Computed values

crystal, space group, case, functional, electronic DOS in a window of about ±0.4 eV centered on the Fermi energy [states/eV per atom]
Sn6Ge5Si, P3m1, "neutral Ge vacancy (site 2 of 5), 36-atom cell", PBEsol, 0.224
AgCu₅Zn₄, No. 123, "Li_Ag, 1 of 4 replaced", AM05, 0.263
TiHfCN, No. 25, -, PBEsol, 0.279
Sc2AgGa, Fm-3m, "neutral Ga-on-Ag antisite, 32-atom cell", r2SCAN+rVV10, 0.689